First-principles data

Crystal & Symmetry & Case & Method & Result \\
\hline
(100)-oriented TiGeSb surface & P4/nmm & TiGeSb-terminated, with TiGeSb beneath & r²SCAN & change in distance of the outermost Ti atoms from the slab midplane on relaxation -0.16 angstrom; change in distance of the outermost Ge atoms from the slab midplane on relaxation 0.02 angstrom; change in distance of the outermost Sb atoms from the slab midplane on relaxation 0.06 angstrom \\
MgHfF6 & Fm-3m & (100) surface, ending in half a plane of F over MgHfF4, from the bulk band edges & HSE06 & electron affinity 2.24 eV \\
Y4N2Te2Se & C2/m & (010) surface, ending in Y4N2Te2Se over Y4N2Te2Se, from the bulk band edges & r²SCAN & valence band maximum below the vacuum level 3.94 eV \\
KAg2MnBr8 & P-1 & - & r2SCAN+U+rVV10 & magnetization 0.15 T; spin polarisation P(EF) 10 % \\